Mg3Zn2Se5 in I-4m2 (+2% uniaxial strain along [110]) was studied in MACE-MPA-0 (machine-learned potential), where its energy relative to the unstrained cell equals 1.087 meV/atom and its uniaxial stress, positive in tension equals 0.704 GPa.

Ta4AuC2As in P-6m2 was studied in r2SCAN-L, where its theoretical band gap equals 0.00 eV.

Within PBEsol, CaSrF2 in R-3m is found to have a bulk modulus of 43 GPa.

Within PET-OMAD-S (machine-learned potential), KSrMg4 in F-43m is found to have a bulk modulus of 21 GPa.

calcium copper phosphide (CaCuP) in P6₃/mmc was studied in LDA, where its density of states within about 0.2 eV of the Fermi level equals 0.166 states/eV per atom.

Within LDA, PbSe2 in P42/mnm is found to have a volume of 29.6 Å³/atom.

cesium strontium tin selenide (Cs₂SrSn₂Se₄) in C2/m was studied in DD-r2SCANH, where its theoretical band gap equals 1.63 eV.

Within HSE06, PtCoO2 in R-3m is found to have a volume of 10.1 Å³/atom.